First-principles data

AlN, (Va_N–Li_Al) defect complex, charge 0, spin 1/2, about Cs symmetry, nucleus: N with 4 Al at 1.85 to 1.91 Å, 1.85 Å from the atom with the most spin, mean of 2 alike, the higher in isotropic coupling's size of 2 such / PBEsol on HSE06 geometries / ¹⁴N isotropic hyperfine coupling constant: 5.56 MHz / dipolar hyperfine coupling T of ¹⁴N (A∥ = A_iso + 2T): 1.51 MHz / ¹⁴N nuclear quadrupole coupling constant: 0.32 MHz / Voronoi spin population of the atom: 0.032 electrons